Simulation summary

We ran r²SCAN+rVV10 on Rb2OsOCl5 [I4mm, tetragonal] and found that its ΔE_f is -1.49 eV atom⁻¹.
When Sr2InRhO5 [Cmc21, orthorhombic] is calculated with r2SCAN, the ΔE_f is -2.09 eV atom⁻¹.
We ran r²SCAN+rVV10 on Rb2TiI4Br2 [C2/m, monoclinic] and found that its ΔE_f is -1.39 eV atom⁻¹.
We ran r2SCAN on plutonium disilicide [P6/mmm, hexagonal] and found that its ΔE_f is -0.61 eV atom⁻¹.